DFT results

We ran HSE06 on r2SCAN+rVV10 geometries on a 5-layer stack of WS2 in AbA CaC AcA CaC AcA stacking (site letters run upward through the stack, cations lowercase and anions uppercase) (remark: not checked against measurements) and found that its mean electrostatic potential at layer 2's atoms minus layer 1's (from the bottom) is 54.6 mV, its mean electrostatic potential at layer 3's atoms minus layer 2's (from the bottom) is 0.0 mV, its mean electrostatic potential at layer 4's atoms minus layer 3's (from the bottom) is -0.2 mV and its mean electrostatic potential at layer 5's atoms minus layer 4's (from the bottom) is -6.2 mV.
We ran rev-vdW-DF2 with spin-orbit coupling on a 5-layer stack of MoS2 in AbA BcB CaC AcA CaC stacking (site letters run upward through the stack, cations lowercase and anions uppercase) (remark: not checked against measurements) and found that its mean electrostatic potential at layer 2's atoms minus layer 1's (from the bottom) is -52.8 mV, its mean electrostatic potential at layer 3's atoms minus layer 2's (from the bottom) is -63.2 mV, its mean electrostatic potential at layer 4's atoms minus layer 3's (from the bottom) is -1.7 mV and its mean electrostatic potential at layer 5's atoms minus layer 4's (from the bottom) is -8.7 mV.